formula	system	theory	remark	effective coordination number CN_eff for cation plane 7, starting from the termination with the higher vacuum level	effective coordination number CN_eff for cation plane 8, starting from the termination with the higher vacuum level
isolated slab with 8 metal-atom layers built from bulk P21/c Hf0.5Zr0.5O2 in the (011) orientation	ordering: alternating Hf/Zr planes, surface substitution: O → NH, 3 per face per cell, cell area: 38 Å²	r2SCAN+rVV10	not checked against measurements; sensitive to the arrangement of H	6.3	5.3